Computed values

Fe4Mg3O24V6 (P-1, no. 2), (010)-oriented surface, terminated by O (out of FeO3) over FeO2 (out of FeO3) and V, from the bulk band edges / r²SCAN+U / IP: 7.74 eV
SnPO3F (tin(II) monofluorophosphate) (P2_1/c, no. 14), (10-2)-oriented surface, terminated by F (out of OF) over O (out of OF) and O, from the bulk band edges / HSE06 / IP: 7.41 eV
wurtz-stannite AgCd2GaSe4, (010)-oriented surface, terminated by Cd2Se2 over GaSe, from the bulk band edges / r²SCAN+rVV10 / IP: 5.97 eV
AlCrF6 (R-3, no. 148), (10-14)-oriented surface, terminated by 2 F over AlCrF2, from the bulk band edges / r²SCAN+U / IP: 9.78 eV
Aurivillius-phase strontium bismuth tantalate (Cmc2_1, no. 36), (100)-oriented surface, terminated by a half layer of O over Bi, from the bulk band edges / HSE06 / IP: 8.57 eV
C-type gadolinia, (110)-oriented surface, terminated by GdO2 over O, from the bulk band edges / HSE06 / IP: 5.72 eV
cubic zinc nitride, (110)-oriented surface, terminated by Zn2N over Zn2N2, from the bulk band edges / r²SCAN / IP: 4.16 eV
rocksalt cadmium sulphide (Fm-3m, no. 225), (111)-oriented surface, terminated by a half layer of S over Cd, from the bulk band edges / HSE06 / IP: 7.10 eV [measured: CdS (phase not stated): ionisation energy 7.26 eV (photothreshold)]
Ba3(AsO4)2 (barium arsenate) (R-3m, no. 166), (01-12)-oriented surface, terminated by O over Ba, from the bulk band edges / HSE06 / IP: 6.96 eV
ScCrO3 (Pnma), (100) surface, ending in 2 O over ScO, from the bulk band edges / HSE06 / IP: 6.46 eV
ordered AuIn0.5Al0.5Te2 (I-4, no. 82), (102)-oriented surface, terminated by Te over Au2InAlTe3, from the bulk band edges / HSE06 / IP: 5.21 eV
Ba3TeS2 (P-3m1), (10-10) surface, ending in half a plane of BaTe over BaS, from the bulk band edges / HSE06 / IP: 4.68 eV
Zn3(AsO4)2 (zinc arsenate) (P2_1/c, no. 14), (010)-oriented surface, terminated by a half layer of Zn over O, from the bulk band edges / r²SCAN / IP: 7.42 eV
GaCrTaO6 (P42nm), (100) surface, ending in 3 O over GaCrTa, from the bulk band edges / r²SCAN / IP: 6.77 eV
BeO3Zn2 (Imm2, no. 44), (100)-oriented surface, terminated by BeO3Zn2 over BeO3Zn2, from the bulk band edges / HSE06 / IP: 6.89 eV
BaSe2O5 (barium diselenite) (P2_1/c, no. 14), (011)-oriented surface, terminated by a half layer of O over Se, O, O, Se, a half layer of O and O, from the bulk band edges / HSE06 / IP: 7.46 eV